Computed values

IrFeMn2 [P4/mmm, tetragonal] was studied in r²SCAN, where its cell volume per atom equals 13.2 Å3/atom.
ZnCu3Sb2 [P-4m2, tetragonal] was studied in r²SCAN, where its magnetic moment per atom equals 0.00 μB per atom.
BiY3O4I4 [P4mm, tetragonal] was studied in r²SCAN+rVV10, where its incompressibility equals 37 GPa.
Cr2BiAsO6 [R3, rhombohedral] was studied in r²SCAN+U, where its cell volume per atom equals 14.1 Å3/atom.
Ba4Bi2O [I4/mmm] was studied in GW (G₀W₀@HSE06), where its calculated energy gap equals 1.52 eV.
Mg2PoTe [I-42d, tetragonal] was studied in an optimally tuned hybrid (PBE-based, with a spin-orbit correction), where its calculated band gap indirectness (E_dir − E_g) from the optimally tuned hybrid equals 0.00 eV.
Within GGA-PBE, Fe13La2Si4 [R3m, rhombohedral] is found to have a calculated energy gap of 0.00 eV.
Ga4Mo2Hf3 [P63/mcm, hexagonal] was studied in r²SCAN, where its magnetic moment per atom equals 0.00 μB per atom.
Within r²SCAN+U, Ag3Fe(AsO4)2 [C2/m] is found to have an E_form of -1.13 eV per atom.
Within PBEsol, on the structure from r²SCAN+U, V2ThO7 [P63/mmc, hexagonal] is found to have an electronic part of the relative permittivity from the PBEsol functional of 3.33.
Ta3IrS6 [P63/mcm, hexagonal] (no spin) was studied in r²SCAN, where its incompressibility equals 124 GPa.
Within r²SCAN, RbSnF3 [P31c] is found to have a calculated energy gap of 4.56 eV.